Calculated properties

With r2SCAN, we obtain for a (010) surface slab of SnAg$_{2}$Ba$_{2}$ (thickness ≈ 13 Å, indices referred to the ordered cell, Cu substituted for the outermost Ag) a density of states within about 0.2 eV of the Fermi energy of 0.371 states/eV per atom.

Calculations on TiZr$_{2}$C$_{2}$ (C2/m, monoclinic) with r2SCAN yield a density of states within about 0.2 eV of the Fermi energy of 0.376 states/eV per atom.

With PBEsol+SOC, we obtain for Ni$_{3}$Pt (R$\bar{3}$m, rhombohedral) a density of states within about 0.2 eV of the Fermi energy of 1.631 states/eV per atom, a maximum spin magnetic moment on a single atom of 0.688 μB and a maximum absolute site-resolved orbital moment m$_{orb}$ of 0.063 μB.

With HSE06, we obtain for the Mo$_{4}$Nb (101) surface (I4/m, tetragonal) (thickness t = 8.6 Å) a density of states within about 0.2 eV of the Fermi energy of 0.581 states/eV per atom.

Calculations on a (100) film of BaIn3Bi (about 7 Å thick) with SOGGA (remark: doubtful) yield a density of states within about 0.2 eV of the Fermi energy of 0.523 states/eV per atom.

Calculations on hematite (Fe$_{2}$O$_{3}$) with PBEsol yield a density of states within about 0.2 eV of the Fermi energy of 0.777 states/eV per atom and a spin polarization near the Fermi level of -99.09 %.

With HISS, we obtain for the (001) surface of TiCoP (Pnma) (13.5 Å film) a density of states within about 0.2 eV of the Fermi energy of 0.166 states/eV per atom.

Calculations on the Au$_{5}$Hf$_{3}$ (110) surface (P4/mmm, tetragonal) (thickness t = 4.9 Å) with r2SCAN yield a density of states within about 0.2 eV of the Fermi energy of 0.657 states/eV per atom.

Calculations on the (001) surface of AuAl (P4/nmm) (5.3 Å film) with TASK (remark: doubtful) yield a density of states within about 0.2 eV of the Fermi energy of 0.249 states/eV per atom.

Calculations on the La$_{4}$As$_{2}$TeS (110) surface (Imma, orthorhombic) (thickness t = 12.2 Å) with HISS yield a density of states within about 0.2 eV of the Fermi energy of 0.294 states/eV per atom.

With r2SCAN, we obtain for the Sn$_{4}$AuNi (001) surface (P2$_{1}$/c, monoclinic) (thickness t = 13.2 Å) (remark: doubtful) a density of states within about 0.2 eV of the Fermi energy of 0.522 states/eV per atom.

With PBEsol, we obtain for the Ni$_{2}$CoFe (11$\bar{2}$0) surface (P$\bar{3}$m1, trigonal) (thickness t = 3.7 Å) a density of states within about 0.2 eV of the Fermi energy of 1.430 states/eV per atom, a spin polarization near the Fermi level of -77.35 % and a maximum spin magnetic moment on a single atom of 2.919 μB.

Calculations on the (110) surface of TaRu2In (Fm-3m) (4.5 Å film) with PBEsol (remark: doubtful) yield a density of states within about 0.2 eV of the Fermi energy of 0.999 states/eV per atom.

Calculations on PdY$_{2}$Ge$_{2}$ (P4/mbm, tetragonal) with r2SCAN yield a density of states within about 0.2 eV of the Fermi energy of 0.580 states/eV per atom.

Calculations on the GaCo$_{4}$Mn$_{3}$ (100) surface (I4/mmm, tetragonal) (thickness t = 4.0 Å) with r²SCAN+rVV10 yield a density of states within about 0.2 eV of the Fermi energy of 0.735 states/eV per atom, a spin polarization near the Fermi level of -43.56 % and a maximum spin magnetic moment on a single atom of 4.122 μB.

Calculations on the (101) surface of Z-phase TaCrN (P4/nmm) (11.1 Å film) with r2SCAN yield a density of states within about 0.2 eV of the Fermi energy of 0.459 states/eV per atom.

With r²SCAN+rVV10, we obtain for the (010) surface of WAlO4 (Cmmm) (6.6 Å film) a density of states within about 0.2 eV of the Fermi energy of 0.401 states/eV per atom.

Calculations on the In$_{2}$AuNiPd (11$\bar{2}$0) surface (P3m1, trigonal) (thickness t = 8.8 Å) with HISS yield a density of states within about 0.2 eV of the Fermi energy of 0.304 states/eV per atom.

Calculations on a (110) film of WIr3Co2 (about 8 Å thick (on the ordered crystal's own axes)) with PBEsol yield a density of states within about 0.2 eV of the Fermi energy of 1.407 states/eV per atom, a spin polarization near the Fermi level of -24.86 % and a maximum spin magnetic moment on a single atom of 1.767 μB.

With PBEsol, we obtain for the (110) surface of TaAu4 (I4/mmm) (4.1 Å film) (remark: doubtful) a density of states within about 0.2 eV of the Fermi energy of 0.775 states/eV per atom.

Calculations on the BiSn$_{2}$Ga$_{2}$ (100) surface (P4/mbm, tetragonal) (thickness t = 8.5 Å) with LDA (remark: doubtful) yield a density of states within about 0.2 eV of the Fermi energy of 0.387 states/eV per atom.

With r2SCAN, we obtain for the AlNiRu (001) surface (Cmcm, orthorhombic) (thickness t = 9.4 Å) a density of states within about 0.2 eV of the Fermi energy of 0.971 states/eV per atom.

Calculations on a (110) film of CoPt2Cu (about 8 Å thick, with Al for the outermost Co) with HSE06 yield a density of states within about 0.2 eV of the Fermi energy of 0.265 states/eV per atom, a spin polarization near the Fermi level of -29.29 % and a maximum spin magnetic moment on a single atom of 2.422 μB.

Calculations on the Ni$_{5}$Fe$_{2}$ (001) surface (C2/c, monoclinic) (thickness t = 12.7 Å) with LDA yield a density of states within about 0.2 eV of the Fermi energy of 1.130 states/eV per atom, a spin polarization near the Fermi level of -70.01 % and a maximum spin magnetic moment on a single atom of 3.097 μB.